crystal, symmetry, case, method, result, measured
trigonal ordered In0.5Sc0.5N, No. 156, "neutral In antisite on the Sc site, supercell of 36 atoms", GGA-PBEsol, "avg. 1NN radial relaxation around the defect (+ outward, − inward) 0.060 Å; largest displacement magnitude among host-lattice atoms 0.103 Å", -
hcp Cu, P63/mmc, "(10-10) surface, 10.9 Å film", GGA-PBE, electron work function 4.67 eV, Cu (Fm-3m): work function 4.4 eV (clean surface)
triclinic P2S3, No. 2, -, PBE+D3(BJ), lattice parameter along the a axis 5.534 Å; lattice parameter b 8.492 Å; length of lattice vector c 10.06 Å; crystallographic density Dx 2.377 g/cm^3; average nearest-neighbor distance ⟨dNN⟩ 2.133 Å; mean interlayer d-spacing 4.701 Å, -
triclinic ordered Ba0.5Sr1.5In2O5, No. 1, -, GGA-PBE, CBM effective mass 0.28 m₀, -